DFT results

Crystal & Space group & System & experiment & Functional & Result \\
\hline
RbBaTa2Nb3O9 & P4mm & (001) surface, slab: large & - & r2SCAN meta-GGA & ΔE_S* (r2SCAN) -1.33 eV; r2SCAN adsorption energy of H relative to that of S 1.07 eV \\
cubic ordered SnTe$_{0.25}$Se$_{0.75}$ & No. 198 & - & - & r²SCAN+rVV10 & shear modulus 14 GPa; elastic modulus (E) 35 GPa \\
cubic Bi$_2$CdSe$_4$ & No. 227 & - & - & r²SCAN+rVV10 & formation energy -0.48 eV atom⁻¹ \\
(0001) hexagonal HoErOs$_4$ surface & No. 186 & - & - & r²SCAN+rVV10 & surface energy γ 2.70 J m⁻² \\
orthorhombic Mg$_4$TiNbRh$_4$ & No. 65 & - & - & r2SCAN meta-GGA & formation energy -0.58 eV atom⁻¹ \\
Ruddlesden-Popper Sr2SnO4 & I4/mmm & Na on Sr's site & - & r²SCAN, against HSE06's band edges & acceptor transition level relative to the valence band maximum 1.13 eV; deepest defect level measured from the nearest band edge 1.13 eV \\
orthorhombic Ba$_2$InSbTe$_2$ & No. 62 & - & - & HSE06 hybrid DFT & calculated band gap E$_g$ 0.91 eV \\
rhombohedral LiSbF$_6$ & No. 148 & - & - & r2SCAN meta-GGA & ρ$_{calc}$ 3.96 g/cm^3; energy relative to competing phases -151 meV atom⁻¹; cohesive energy of the solid 3.92 eV atom⁻¹ \\
hexagonal TaB$_2$ & - & compare: mixture & - & LDA against the same mixture relaxed again & LDA energy relative to the mixture of competing phases 29 meV atom⁻¹ \\
monoclinic TaO(AsO$_4$) & No. 14 & - & - & r2SCAN meta-GGA & formation energy -2.22 eV atom⁻¹ \\
L12 TaCo$_3$ & No. 221 & H$_{\mathrm{i}}$ defect & - & r2SCAN meta-GGA & binding energy of a single interstitial H atom 0.27 eV; M$_{tot}$(host cell + one H atom) − M$_{tot}$(host cell) -0.94 μB \\
tetragonal ZnBeO$_2$ & No. 122 & - & - & r2SCAN meta-GGA & ρ$_{calc}$ 4.92 g/cm^3; energy relative to competing phases 43 meV atom⁻¹ \\
orthorhombic MoReIr$_2$ & No. 25 & - & - & r²SCAN with the RPA's correction & mean energy of a vacancy set including the random-phase approximation correction 3.64 eV \\
triclinic BaAg$_{23}$ZnNi$_7$F$_{48}$ & No. 2 & - & - & r²SCAN+U & ρ$_{calc}$ 6.09 g/cm^3; energy relative to competing phases 29 meV atom⁻¹ \\
α-Ge & - & - & density = 5.323 g/cm³ (at STP) & r²SCANh & calculated E$_g$ (direct) 0.89 eV; ρ$_{calc}$ 5.33 g/cm^3; energy relative to competing phases -2 meV atom⁻¹ \\
orthorhombic SiS & No. 62 & without spin polarization & SiS (phase not stated): density = 1.85 g/cm³ & r²SCAN+rVV10 & ρ$_{calc}$ 2.59 g/cm^3; cohesive energy of the solid 4.06 eV atom⁻¹; Fermi-level density of states 0.023 per eV per atom \\